Calculated properties

* interstitial H near the interfaces of the Hf₀.₅Zr₀.₅O₂/SiO₂/Si(001) structure, depth 1.3 Å in a-SiO₂ from interface 1, top Si(001) face/SiO₂, binds to 1 Si in charge state +1 and to 1 Si in charge state -1: HISS (remark: one site in one model; its rebonding leaves an atom further out short of a bond; not converged with the cell's size; the same calculation in HSE06 missed its lab check) transition level above valence band of Si (+1/0) 0.41 eV
* H-occupied O vacancy in amorphous Ga-Sn oxide with Ga:Sn = 1:1, Fermi level at E_c, μ referenced to ½E[O₂] and ½E[H₂]: DFT (r2SCAN) (remark: a learned potential made the glass; not checked against measurements; some of its traps are shallow in r2SCAN, and may ionise in a larger cell; at some sites another trap is over 1 eV lower) standard deviation over sites of the formation energy (charge -1) 0.65 eV
* h-BN-like Zn₀.₆₇Mg₀.₃₃O with 4.17% Ga and 2.08% compensating vacancies on the cation sublattice, constrained to be planar, fully relaxed, single Zn₂₉Mg₁₆Ga₂O₄₈ SQS: HSE06 on r²SCAN+rVV10 geometries (remark: not checked against measurements) highest filled level relative to the wurtzite phase's (aligned at the anions) -0.23 eV, lowest empty level relative to the wurtzite phase's (aligned at the anions) 0.10 eV
* gaseous MoBr2(CO)3, name: dibromotricarbonylmolybdenum: binary-encounter-Bethe (BEB) theory on G0W0 levels//ωB97X-D3(BJ) (remark: not checked against measurements; a ground state's spin is unsure) total electron-impact ionization cross section at 10 eV 0.364 Å², total electron-impact ionization cross section at 12 eV 1.50 Å², total electron-impact ionization cross section at 15 eV 4.34 Å², total electron-impact ionization cross section at 20 eV 8.99 Å², total electron-impact ionization cross section at 30 eV 15.8 Å², total electron-impact ionization cross section at 50 eV 21.2 Å²
* individual P atom on the (100) surface of Rh: transition-state theory on r²SCAN+rVV10 (remark: this method missed its lab check on barriers; the program warned about an electronic state) rate per path of hopping in the easiest direction (25 °C) 5.8e-12 s⁻¹, rate per path of hopping in the easiest direction (100 °C) 3.9e-07 s⁻¹, rate per path of hopping in the easiest direction (250 °C) 0.12 s⁻¹, rate per path of hopping in the easiest direction (400 °C) 140 s⁻¹
* Mg-substituted polar orthorhombic HfO₂ with Mg on 3.12% of cation sites, having compensating vacancies on 1.56% and uncompensated vacancies on 1.56% of its O sites, fully relaxed, single Hf₃₁MgO₆₂ SQS: DFT (LDA) (remark: not checked against measurements) computed band gap (counting any defect levels) 1.65 eV
* a-In–Ga–Zn–O with cation ratio In:Ga:Zn = 2:1:3, O atom (bonded to 1 Ga and 3 Zn; 3.98 Å from the defect) at an O vacancy holding one H (charge +1; as H on metal; the missing O was bonded to 1 In, 1 Ga and 1 Zn; nearest metals Zn at 1.9 Å, In at 2.2 Å, In at 3.0 Å, Zn at 3.1 Å and Zn at 3.1 Å): HSE06 on r²SCAN geometries (remark: such values missed their lab check; a learned potential made the glass; includes a lasting rearrangement of the glass) quadrupole coupling C_Q of ¹⁷O -2.96 MHz
* α-alumina (#167), bismuth replacing aluminum, N↑ − N↓ equivalent to 1 μB at q = -1 and 0 μB at q = -2: DFT (r2SCAN) (remark: this method missed its lab check) transition level above valence band (-1/-2) 6.55 eV, transition level below conduction band (-1/-2) 0.60 eV
* clean Ta-terminated θ-TaN(0001), ordered monolayer of the phosphonic acid C8H19O3P (R-PO(OH)2 → RPO3H* + ½ H2, R = octyl), packing density 3.84 molecules/nm², 2 per supercell: rev-vdW-DF2 (remark: this kind of calculation missed its lab check; a head's P has sunk onto the metal, so it's no plain phosphonate; a packing that reacted further is lower, so the layer may not last; a proton has passed between the heads, so the equation gives their average form) monolayer thickness (from the uncoated surface's top atom to the molecules', not counting H) 9.9 Å
* amorphous HfO₂ with a surface fluorine density of 6.7 nm⁻², C atom (bonded to 3 H and C; one of 2 alike) of intact adsorbed ZnEt2, adsorption density 0.84 nm⁻²: HSE06 ΔSCF on r²SCAN+rVV10 geometries (remark: its lab check passed, but had no case like this; one small patch, and a learned potential made the glass; the surface is metastable, as it has a lower form; a bond of the surface opens) core-level C 1s binding energy (from the vacuum level of the adsorbate-free surface, calibrated to one measured line) 289.98 eV
* alpha-cristobalite SiO₂ (101) surface carrying 4.9 × 10¹⁴ single silanols/cm², band of the bend of OH bonded to Si (mixed with the Si-O stretch of OH bonded to Si; the higher in wavenumber of 2 such; one mode per cell) at the reacting site before the step O-HfCl3* + iPrOH → O-HfCl2(OiPr)* + HCl (earlier: HfCl4 binds at O-H and loses Cl as HCl), cell covering 1.6 square nanometres: r²SCAN+rVV10 share of the named motion in the band 58 %
* bilayer of α-In2Se3-type Ga2Te3 (fourfold side down) on α-In2Se3-type Ga2Te3 (fourfold side up) in AcBbA CbBaC stacking, atomic planes listed from the bottom, A/B/C for anions and a/b/c for cations: optB86b-vdW (remark: not checked against measurements; rough, as the gap is nearly or fully closed; a layer's own planes slip at some shifts, so it may keep its form only by symmetry; sensitive to the choice of valence shells) energy relative to AcBbA BaAcB stacking -9.26 meV per unit cell, interlayer spacing between the facing atomic planes 3.325 Å
* 4H-SiC(0001):OH (all top Si atoms singly terminated), surface O atom (bonded to H and Si, and to Al of the adsorbate; donating an H bond to O; 0.1 Å above the adsorbate-free surface's top heavy atom) beside intact adsorbed AlMe2(OiPr), adsorption density 1.02 nm⁻²: r²SCAN+rVV10 (remark: an idealized termination) bond length O-H 1.01 Å, bond length O-Si 1.72 Å, bond length O-Al (to the adsorbate) 1.93 Å, hydrogen-bond length from H to its acceptor (donated to O) 1.64 Å
* interstitial O near the interface of amorphous Al2O3 on amorphous In3GaZn2O8, 5.0 Å into the amorphous Al2O3 from interface 2, bonded to 2 Al + 1 O at charge 0, bonded to 3 Al at charge -2: hybrid DFT (HSE06) (remark: one site in one model; a metastable level; its depth differs with its charge; this method missed its lab check) transition level above valence band of amorphous In3GaZn2O8 (0/-1) 2.17 eV, transition level below conduction band of amorphous In3GaZn2O8 (0/-1) 0.09 eV, transition level above valence band of amorphous Al2O3 (0/-1) 2.43 eV, transition level below conduction band of amorphous Al2O3 (0/-1) 3.00 eV, transition level above valence band of amorphous In3GaZn2O8 (-1/-2) 0.93 eV, transition level below conduction band of amorphous In3GaZn2O8 (-1/-2) 1.33 eV
* chlorine-terminated Si(111) surface, reaction PH3(g) + Cl* → PH2* + HCl(g) (exchange with a surface group; the two bonds swap partners) at a surface Si atom, calculated in a cell of 1.15 square nanometers: rev-vdW-DF2//r²SCAN+rVV10 (remark: not checked against measurements) adsorption energy before reaction (negative if bound) -0.15 eV, reaction energy (from the separated reactants to the separated products) 0.43 eV
* amorphous In-Ga-Zn oxide (In:Ga:Zn = 2:1:2), Zn atom (neighbours O at 1.92, 1.95 and 2.00 Å; H at 1.64 Å; nearest metal Zn at 2.73 Å; 1.64 Å from the defect) at an O vacancy holding one H (charge 0; as H on metal; the missing O was bonded to 1 In and 3 Zn; nearest metals Zn at 1.8 Å, Zn at 2.3 Å, Zn at 2.3 Å, In at 3.1 Å and Zn at 3.6 Å): DFT (r2SCAN) (remark: not checked against measurements; a learned potential made the glass; the isotropic part lacks core polarization; this form is never the stable one in HSE06) isotropic ⁶⁷Zn hyperfine coupling 24.8 MHz, principal ⁶⁷Zn hyperfine value (smallest in size) 22.5 MHz, principal ⁶⁷Zn hyperfine value (middle in size) 23.8 MHz, principal ⁶⁷Zn hyperfine value (largest in size) 28.1 MHz